Simulation summary

Compound	Symmetry	Method	Remark	Result
ScHfW4	#216	r²SCAN	-	B_0 211 GPa
Sc2Pt5Au	#55	r²SCAN	-	interband contribution to ε_2 at 3 eV 21; interband contribution to ε_2 at 5 eV 8.2
LiCo5S8	#216	r²SCAN	-	PDOS(E_F) of cobalt 3d orbitals per eV per atom of Co 0.45; PDOS(E_F) of sulfur 3p orbitals per eV per atom of S 0.35
Ag7Au2Al2	#12	r²SCAN	-	small-sphere absorption in water over the 400–700 nm range 20 μm²/μm³; small-sphere absorption in water over the 700–1350 nm range 3.3 μm²/μm³
Ta5GaGe2	#140	r²SCAN	-	calculated SOC-corrected band gap 0.00 eV
K4TeO5	#79	r²SCAN	-	mean Bader effective charge Q_B of K 0.84 e; mean Bader effective charge Q_B of Te 3.16 e; mean Bader effective charge Q_B of O -1.30 e
Ra3(AsO4)2	#166	r²SCAN	-	n(As 4s) per atom summed over filled states 0.5; arsenic 4s band centre (filled states only, valence band top at zero) -7.30 eV; n(As 4p) per atom summed over filled states 1.2; arsenic 4p band centre (filled states only, valence band top at zero) -3.80 eV; n(O 2p) per atom summed over filled states 5.1; oxygen 2p band centre (filled states only, valence band top at zero) -1.59 eV
Zr3Cr2Mn7	#166	r²SCAN	-	rigidity modulus 73.0 GPa; Young's modulus 169 GPa; ν 0.16; density 6.56 g/cm3; bulk modulus B 81.8 GPa; universal anisotropy 0.17
Ba2CePaO6	#225	r²SCAN	-	formation energy from the elements -3.51 eV atom⁻¹
LaHCl2	#194	r2SCAN+rVV10	-	atomic volume 22.6 Å3/atom
Cs2Na2P2S6	#12	r2SCAN+rVV10	-	formation energy from the elements -1.02 eV atom⁻¹
Ca2LaYTe4	#10	r2SCAN+rVV10	-	reflectance trough wavelength 670 nm; reflectivity at the dip wavelength 11 %
Sr3Fe2TeO9	#164	r2SCAN+U	-	in-plane (ab) hole effective mass 2.0 mₑ; m_h* along c 6.4 mₑ
Yb2FeS4 thiospinel	-	r²SCAN	-	interband contribution to ε_2 at 0.5 eV 4.9; interband contribution to ε_2 at 0.75 eV 6.6; interband contribution to ε_2 at 1 eV 6.1; interband contribution to ε_2 at 1.25 eV 2.7; interband contribution to ε_2 at 1.5 eV 3.2; interband contribution to ε_2 at 2 eV 4.1
BaMg4Ga2	#65	r²SCAN	-	interband contribution to ε_2 at 3 eV 12; interband contribution to ε_2 at 5 eV 2.4
DyMgIn	#189	r²SCAN	4f levels left out	calculated E_gap 0.00 eV
Ti2(PO4)3	R-3c	r²SCAN	-	plasma energy ħω_p 0.81 eV; Fermi velocity v_F (rms) 0.89 ×10⁵ m/s; λ × ρ_0 75.1 ×10⁻¹⁶ Ω m²; smallest intraband plasma frequency 0.76 eV; Drude plasma energy (maximum over directions) 0.89 eV; figure of merit ρλ along the optimal transport axis 61.9 ×10⁻¹⁶ Ω m²
LaRhGa2Si	#44	r²SCAN	metallic, and in good metals electrons carry most of the heat	ratio of bulk modulus to shear modulus 2.65; compressional wave velocity 4.74 km/s; v_t 2.37 km/s; v_m 2.66 km/s; Debye temperature 299 K; minimum lattice thermal conductivity κ_min 0.75 W m-1 K-1
Au2P3	#12	r²SCAN	-	n(Au 5d) per atom summed over filled states 9.6; DOS-weighted average of E − E_F over occupied Au 5d states -4.47 eV; n(P 3p) per atom summed over filled states 3.5; DOS-weighted average of E − E_F over occupied P 3p states -5.05 eV
YbPdZn	Pnma	r²SCAN	-	CIELAB lightness L* 83; a* value -3; CIELAB yellow-blue coordinate b* 3; C*_ab 4
GdInTeSe	#160	HSE	-	calculated E_g (direct) 0.74 eV; calculated SOC-corrected band gap 0.70 eV
ZrPd3Au2	#65	r²SCAN	-	shortest Zr–Pd distance 2.82 Å; shortest Pd–Au distance 2.83 Å
Sr2FeO3	#71	r2SCAN+U	-	n(Fe 3d) per atom summed over filled states 6.1; iron 3d band centre (filled states only, valence band top at zero) -4.08 eV; n(O 2p) per atom summed over filled states 5.3; oxygen 2p band centre (filled states only, valence band top at zero) -2.70 eV
Sc6ZnAl3	#11	r²SCAN	-	elastic modulus c11 141 GPa; elastic modulus c12 42.5 GPa; elastic modulus c13 40.6 GPa; elastic modulus c22 144 GPa; elastic modulus c23 40.2 GPa; elastic modulus c33 140 GPa
ErTl	#221	r²SCAN	-	mean Bader basin volume V_Bader of Er 18.9 Å³; mean Bader basin volume V_Bader of Tl 33.3 Å³
SbO(SO4)	#2	r²SCAN	-	energy separation between the two highest valence bands 1.15 eV
Ta2NiAl3	#166	r²SCAN	-	reflectance trough wavelength 530 nm; reflectivity at the dip wavelength 46 %
HfSnBi	#129	r2SCAN+rVV10	-	mean Bader effective charge Q_B of Hf 1.37 e; mean Bader effective charge Q_B of Sn -0.54 e; mean Bader effective charge Q_B of Bi -0.83 e
Nb3Pt4Al2	#12	r²SCAN	-	shortest Pt–Al distance 2.52 Å; d_NN(Nb–Nb) 2.67 Å
TaPNCl7	P21/c	HSE	-	calculated E_gap 4.42 eV
K4MgBr6	#167	r2SCAN+rVV10	-	mean Bader effective charge Q_B of K 0.85 e; mean Bader effective charge Q_B of Mg 1.71 e; mean Bader effective charge Q_B of Br -0.85 e
Au2SnBi	#6	r²SCAN	-	mean Bader effective charge Q_B of Au -0.63 e; mean Bader effective charge Q_B of Sn 0.66 e; mean Bader effective charge Q_B of Bi 0.60 e